Simulation summary

| Crystal | Space group | Functional | Result |
|---|---|---|---|
| monoclinic C10H10Cu2O12 | P21/c, #14 | r2SCAN+rVV10 | field gradient Vzz (Cu) 22.8 ×10²¹ V/m²; field gradient's asymmetry (Cu) 0.47; quadrupole coupling size (Cu) 121 MHz; highest NQR line (Cu) 63.0 MHz |
| orthorhombic BaCdScF7 | Cmcm, #63 | DFT (r2SCAN) | field gradient Vzz (Ba) -6.94 ×10²¹ V/m²; field gradient's asymmetry (Ba) 0.17; quadrupole coupling size (Ba) 39.6 MHz; highest NQR line (Ba) 19.9 MHz; field gradient Vzz (Cd) 4.19 ×10²¹ V/m²; field gradient's asymmetry (Cd) 0.59 |
| cubic CaAg4Au | F-43m, #216 | DFT (r2SCAN) | field gradient Vzz (Ca) 0.00 ×10²¹ V/m²; field gradient Vzz (Ag) -10.8 ×10²¹ V/m²; field gradient's asymmetry (Ag) 0.00; field gradient Vzz (Au) 0.00 ×10²¹ V/m² |
| monoclinic NaH2AsO4·H2O | P21/m, #11 | r2SCAN+rVV10 | field gradient Vzz (Na) 0.69 ×10²¹ V/m²; field gradient's asymmetry (Na) 0.86; quadrupole coupling size (Na) 1.73 MHz; highest NQR line (Na) 0.968 MHz; field gradient Vzz (As) -9.55 ×10²¹ V/m²; field gradient's asymmetry (As) 0.40 |
| olivine-type NaEuGeO4 | - | DFT (r2SCAN) | field gradient Vzz (Na) 1.05 ×10²¹ V/m²; field gradient's asymmetry (Na) 0.18; quadrupole coupling size (Na) 2.63 MHz; highest NQR line (Na) 1.32 MHz; field gradient Vzz (Ge) -5.10 ×10²¹ V/m²; field gradient's asymmetry (Ge) 0.97 |
| tetragonal La3Ga4Ge | I4/mcm, #140 | DFT (r2SCAN) | field gradient Vzz (Ga) -3.82 ×10²¹ V/m²; field gradient's asymmetry (Ga) 0.71; quadrupole coupling size (Ga) 15.8 MHz; highest NQR line (Ga) 8.54 MHz; field gradient Vzz (Ge) 2.07 ×10²¹ V/m²; field gradient's asymmetry (Ge) 0.00 |
| rhombohedral SrZnSbI | R-3m, #166 | r2SCAN+rVV10 | field gradient Vzz (I) 2.43 ×10²¹ V/m²; field gradient's asymmetry (I) 0.00; quadrupole coupling size (I) 40.4 MHz; highest NQR line (I) 12.1 MHz |
| monoclinic CsSeO2Cl | P21/m, #11 | DFT (r2SCAN) | field gradient Vzz (Cs) -2.89 ×10²¹ V/m²; field gradient's asymmetry (Cs) 0.47; quadrupole coupling size (Cs) 0.239 MHz; highest NQR line (Cs) 0.050 MHz; field gradient Vzz (Se) -33.5 ×10²¹ V/m²; field gradient's asymmetry (Se) 0.66 |